First-principles data

formula  space group  case  method  remark  result
gaseous TeI2⁺  -  doublet, cation of: tellurium diiodide  ωB97X-D3(BJ)  -  stockholder (Hirshfeld) charge on Te 0.53 e; Hirshfeld atomic charge of each I 0.24 e; integrated spin density on the Te atom (Hirshfeld partitioning) 0.64; Hirshfeld N_α − N_β for each I atom 0.18
the CsCl-type NiAl(110) / about 10 Å of melt-quenched W2N / CsCl-type NiAl(110) junction  -  the lowest in energy of 3 small samples, listed from the bottom up, close-packed rows parallel  r2SCAN + Landauer transport  this method missed its lab check on sharp joins of pure metals; a learned potential made the glass; the film has reacted with the leads  RA 2.94 fΩ m²; average electron reflection coefficient 75.2 %; conductance per area from the Landauer formula 0.2559 ×10¹⁵ S/m²
InAs  F-43m  thallium on an indium site at an antiphase domain boundary lying on (110), translated along the interface relative to the ideal geometry, total charge 0  PBEsol on r2SCAN geometries  not checked against measurements  segregation energy at the site closest to the fault plane (negative = bound) -0.206 eV
BH2 adsorbed on Rh(111) precovered with 4.0 Cl per nm²  -  1.01 nm² cell  rev-vdW-DF2  -  nearest-neighbour B_ads–Rh_surf distance 2.09 angstrom; nearest-neighbour H_ads–Rh_surf distance 1.64 angstrom; max. B-H bond length (adsorbate) 1.48 angstrom
wurtzite GaN with Y on 33.3% of the cation sites  -  (0001) film at -2% biaxial strain, one quasi-random Ga32Y16N48 cell  HSE06 on r2SCAN+rVV10 geometries  this method missed its lab check  theoretical band gap E_g (counting any defect levels) 3.1 eV
the aqueous cleavage of the Si-O bond of Si(OSiH3)2(CH3)-OSiH3 (a cluster model of a low-k organosilicate) by water (helped by H3PO4)  -  3 further explicit waters, etchant at 1 mol/L, associative path  LC-ωPBE-D3(BJ)/SMD//B3LYP-D4  this method missed its lab check; in ωB97M-V/SMD it lies below a neighboring minimum, so is no barrier from that side  Gibbs activation energy ΔG‡ of TS1 measured from the separate reactants (2 H transfers with formation of the Si-O bond, 25 °C) 97.0 kJ mol⁻¹
α-quartz SiO2  P3221  vacancy-Mg pair (Va(O)–Mg(Si)), q = 0  r²SCAN  -  Bader charge of one O atom 4.7 Å from the defect center -1.61 e; Bader charge of one Si atom 5.1 Å from the defect center 3.21 e; Si Bader charge averaged over 2 atoms located 5.2 Å from the center of the defect 3.21 e
gas-phase ion-pair formation e⁻ + P(tBu) → P⁻ + tBu⁺ + e⁻  -  -  r2SCAN-D4//ωB97X-D3(BJ)  not checked against measurements  0 K thermochemical limit for the reaction 8.27 eV